Computed values

With PET-MAD-S 1.6+D3(BJ) (machine-learned potential), we obtain for Li2BiVO6 (R3) a mean atomic volume of 10.1 Å^3/atom.

Calculations on SiGe (P63/mmc) with PBEsol yield a mean atomic volume of 17.7 Å^3/atom.

With PBE, we obtain for Pb2GeSn (P3m1) (at 1 GPa) a mean atomic volume of 35.5 Å^3/atom.

With PBE, we obtain for InLi7O4 (C2/m) a mean atomic volume of 13.2 Å^3/atom.